DFT results

Within DFT-PBEsol, ordered Sn0.5Ge0.5 [Pmma, orthorhombic] is found to have a DOS near E_F (about ±0.4 eV) of 0.127 states/eV per atom, a VRH shear modulus G of 27.84 GPa, a Hill Young's modulus E_H of 70.93 GPa, a Poisson's ratio (Voigt–Reuss–Hill average) of 0.274, an empirical Vickers hardness estimate of 4.204 GPa and a polycrystalline P-wave velocity of 4.006 km/s.
IrMo3PtRu [Amm2, orthorhombic] (-2.4% strain applied along the [001] axis) was studied in DFT-r2SCAN, where its a equals 8.972 Å, its b-axis lattice constant equals 2.797 Å, its c-axis lattice parameter equals 14.11 Å, its density ρ equals 14.56 g/cc, its average distance from each atom to its closest neighbor equals 2.705 Å and its shortest bond length from Pt to its first coordination sphere equals 2.740 Å.